First-principles data

We ran HSE06 on r2SCAN geometries on an O atom (bonded to 2 In, 1 Ga and 1 Zn; 3.69 Å from the defect) at an O vacancy holding one H (charge -1; as H on metal; the missing O was bonded to 1 In, 1 Ga and 1 Zn; nearest metals Ga at 1.4 Å, In at 1.7 Å, Zn at 2.2 Å, Zn at 3.3 Å and In at 3.5 Å) in amorphous InGaZnO4 (remark: such values missed their lab check; a learned potential made the glass; metals trap two of the electrons, and in HSE06 such forms are almost never as stable as charge +1) and found that its quadrupole coupling C_Q of ¹⁷O is -2.63 MHz.